crystal & case & theory & remark & rate coefficient for ionization by electron impact (Maxwell–Boltzmann distribution, k_BT_e = 2 eV) [m³/s] & rate coefficient for ionization by electron impact (Maxwell–Boltzmann distribution, k_BT_e = 3 eV) [m³/s] & rate coefficient for ionization by electron impact (Maxwell–Boltzmann distribution, k_BT_e = 5 eV) [m³/s] & rate coefficient for ionization by electron impact (Maxwell–Boltzmann distribution, k_BT_e = 10 eV) [m³/s] \\
\hline
gaseous Rh(allyl) & name: (allyl)rhodium & binary-encounter-Bethe (BEB) theory on Hartree-Fock orbitals with an ωB97M-V threshold & not checked against measurements; Hartree-Fock's electronic state may differ from DFT's & 1.1e-15 & 5.9e-15 & 2.9e-14 & 1.2e-13 \\
gaseous MoF5(SH) & name: pentafluoro(sulfanyl)molybdenum & binary-encounter-Bethe (BEB) theory on Hartree-Fock orbitals with an ωB97M-V threshold & not checked against measurements; Hartree-Fock's electronic state may differ from DFT's & 7.9e-17 & 8.2e-16 & 7e-15 & 4.9e-14 \\
gaseous AlMe & name: methylaluminium & binary-encounter-Bethe (BEB) theory on Hartree-Fock orbitals with an ωB97M-V threshold & not checked against measurements & 8.6e-16 & 4.4e-15 & 1.9e-14 & 7.1e-14 \\
gaseous CCl3Br & name: bromotrichloromethane & binary-encounter-Bethe (BEB) theory on Hartree-Fock orbitals with an ωB97M-V threshold & not checked against measurements & 2.7e-16 & 2.5e-15 & 1.8e-14 & 9.9e-14 \\